Simulation summary

Formula  Case  Method  Remark  Quadrupole coupling C_Q of ¹⁷O [MHz]
melt-quenched amorphous InGaZnO4 (quench rate 270 K/ps)  O atom (bonded to 2 In and 1 Ga; 3.02 Å from the defect) at interstitial H (charge +1; as a hydroxyl; nearest metals Ga at 2.6 Å, Zn at 2.7 Å, In at 2.7 Å, In at 3.0 Å and In at 3.0 Å)  HSE06 on r2SCAN geometries  such values missed their lab check; a learned potential made the glass; includes a lasting rearrangement of the glass  6.33